Computed values

Q: What does r2SCAN+rVV10 give for cubic Sn4Au4ScLu3 in P-43m?
A: The heat of formation is -0.89 eV per atom.

Q: What does GGA-PBEsol give for a Hg substitutional on Sc in a sheet of GeSc2Te4 (site fraction 1/8)?
A: The ΔE_sub is 3.05 eV.

Q: What does LDA give for Ag2TlInI4 in I422?
A: The harmonic mean of the directional hole effective masses is 0.434 m_e.

Q: What does GGA-PBE give for monoclinic NiRuGe2 in P21?
A: The mean atomic volume is 13.8 Å3/atom.

Task: estimate the r2SCAN+D3(BJ) result for Pt-site Bi (Bi_Pt) (site 2 of 2) in trigonal PtSnS2Se2 in P3m1 (16.7% Bi) (remark: doubtful).
Answer: total spin moment m_s of the cell 0.126 μB and maximum spin magnetic moment on a single atom 0.013 μB

Q: What does WC give for a sheet of orthorhombic PbSe in Cmcm (3 layers)?
A: The valence band maximum below the vacuum level is 4.46 eV.

Q: What does GGA-PBE give for a (001) film of ordered In0.5Ga0.5Bi (about 15 Å thick, with Sb for the outermost Bi) (remark: doubtful)?
A: The density of states within about 0.2 eV of the Fermi energy is 0.378 states/eV per atom.

Q: What does PW91 give for the (010) face of orthorhombic TiGeO4 in Cmmm (9.6 Å film)?
A: The valence band maximum below the vacuum level is 7.47 eV.

Q: What does GGA-PBE give for a neutral Cd interstitial in CdHfO3 in R32 (30-atom cell, from the pure elements) (remark: doubtful)?
A: The formation enthalpy is 3.45 eV.

Task: estimate the r²SCAN result for a neutral Ge monovacancy (V_Ge) in monoclinic GeSi2 in C2/m (36-atom cell, Si-rich) (remark: doubtful: it includes the strain energy of another functional's geometry).
Answer: formation enthalpy 3.81 eV

Task: estimate the r²SCAN result for Cd substituting for Al (site 1 of 2) in Ga3Al2N5 in Cm (1 in 6).
Answer: total spin moment m_s of the cell 1 μB and maximum spin magnetic moment on a single atom 0.083 μB

Task: estimate the rev-vdW-DF2 result for a (001) film of MoSi2 (about 8 Å thick, with Al for the outermost Si).
Answer: vacuum work function 3.59 eV

Task: estimate the LDA result for cubic Zn4SO3 in P-43m.
Answer: heat of formation -1.42 eV per atom

Q: What does r2SCAN+rVV10 give for trigonal MoNbC2 in P-3m1?
A: The density of states within about 0.4 eV of the Fermi energy is 0.585 states/eV per atom.

Task: estimate the GGA-PBE result for Zr2GeSi3 in C2/m.
Answer: density of states within about 0.4 eV of the Fermi energy 0.265 states/eV per atom

Q: What does SevenNet-l3i5 (machine-learned potential) give for the (100) surface of orthorhombic Cu2GeSe3 in Imm2 (8.0 Å film)?
A: The surface energy γ is 0.28 J/m^2.